Si, Fe interstitial, charge +1, spin 3/2, about C3v symmetry, nucleus: Si with 4 Si at 2.35 to 2.39 Å and 1 Fe at 2.78 Å, 2.78 Å from the atom with the most spin, mean of 3 alike
functional: r2SCAN on HSE06 geometries
net unpaired spin inside the atomic Voronoi polyhedron: -0.019 electrons